W3Se3S2Te (space group Cm), +6.75% shear strain between [100] and [010]
functional: vdW-DF-cx
mean electron mass: 0.63 m_e

AgNaIn2Te4 (space group I-42m)
functional: OFR2
mean electron mass: 0.10 m_e

MoW3S7Te (space group P3m1)
functional: rVV10
remark: doubtful: the gap is so narrow that the bands may be inverted
mean electron mass: 0.46 m_e

Rb8SeSTe2 (space group P2/m)
functional: PBEsol
mean electron mass: 0.31 m_e

C18H12F4 (space group P-1)
functional: r²SCAN+rVV10
remark: doubtful
mean electron mass: 1.75 m_e

BI3 (boron triiodide) (space group P63/m), at 6 GPa
functional: LDA
mean electron mass: 0.59 m_e

C16H10ZnN4S4 (space group C2), +2% biaxial strain in the (010) plane
functional: r²SCAN+D3(BJ)-ATM
mean electron mass: 2.50 m_e

cubic perovskite strontium metasilicate
functional: rSCAN
mean electron mass: 0.33 m_e

C2HgN2Te2 (space group C2/m)
functional: LDA
mean electron mass: 0.53 m_e

CuPS3 (space group P42/mnm)
functional: HLE16
remark: doubtful
mean electron mass: 3.99 m_e

2H-WSe2 (space group P63/mmc), +2.25% shear strain between [1-100] and [11-20]
functional: LDA
remark: doubtful
mean electron mass: 0.44 m_e

C6H4Br2S (space group P21/c), at 1.5 GPa
functional: SG4
remark: doubtful
mean electron mass: 5.79 m_e

La4PtO8 (space group Cmmm)
functional: PBEsol
mean electron mass: 0.58 m_e

AgNCO (space group R3m), on the lattice of NaNCO
functional: mBJ
mean electron mass: 0.70 m_e

SiGe (space group P-6m2), +0.75% biaxial strain in the (10-10) plane
functional: r2SCAN
mean electron mass: 0.33 m_e

C6H8Cl2N2Ni (space group P2/c)
functional: rVV10
mean electron mass: 2.07 m_e

Ti2Pt2InSb (space group I-42d)
functional: LAK
remark: doubtful
mean electron mass: 0.73 m_e

Ba3SrNb2O9 (space group P-3m1)
functional: PBEsol
remark: doubtful: the result may have an error that comes from the set-up or the analysis
mean electron mass: 0.76 m_e

wurtzite-stannite copper zinc germanium sulfide (space group Pmn21), -0.8% uniaxial strain along [010]
functional: r2SCAN
mean electron mass: 0.19 m_e

SrCaAs4O8 (space group Cm)
functional: rev-vdW-DF2
mean electron mass: 1.43 m_e

NiNa2Mn2O6 (space group R3), on the lattice of NiAg2Mn2O6
functional: PBEsol
remark: doubtful
mean electron mass: 2.87 m_e

RbNaPo (space group P4/nmm)
functional: mBEEF
mean electron mass: 0.21 m_e

PbTe (space group P63/mmc)
functional: WC
mean electron mass: 0.15 m_e
expt.: PbTe (halite, Fm-3m): electron mass = 0.21 m_e (density-of-states)

Ba4AsTe2I (space group I4/mmm), on the lattice of Ba4SbTe2I
functional: PBEsol
mean electron mass: 0.33 m_e